Simulation summary

crystal	symmetry	system	method	remark	result
BaSrO₄	Pmmn	2 + 2 superlattice	GGA-PBEsol	-	hole effective mass (harmonic mean over directions) 0.994 m0
Pd₄NiAu	P4/mmm	-	GGA-PBEsol	-	second-order elastic constant C13 178.1 GPa; second-order elastic constant C33 238.6 GPa; second-order elastic constant C44 92.30 GPa; maximum spin magnetic moment on a single atom 0.933 Bohr magnetons; Poisson's ratio (Voigt–Reuss–Hill average) 0.357; vL (polycrystal) 4.641 km/s
Al₆NP₄As	P3m1	-	GFN1-xTB (tight binding)	without LO-TO splitting	highest phonon wavenumber at q = 0 (without LO–TO splitting) 502 cm^-1
PdAl	Pmmn	-	r²SCAN	without LO-TO splitting	highest phonon wavenumber at q = 0 (without LO–TO splitting) 310 cm^-1
Ge3S5Se	Cm	-	HSE	doubtful: it includes the strain energy of another functional's geometry	formation energy -0.2 eV/atom
Zr3S2Se4	P3m1	-	sX-LDA	-	calculated band gap Eg 0.8 eV
MgMoN₂	P6₃/mmc	+4.5% biaxial strain in the (10-10) plane, other dimensions held	HSE	-	calculated minimum direct band gap 2.281 eV; strain-induced change in total energy 71.89 meV/atom; ⟨σ∥⟩ (tension positive) 24.20 GPa
PbZn₄Se₃Te₂	R3m	on the lattice of CdZn4Se3Te2	HISS	-	calculated band gap Eg 1.4 eV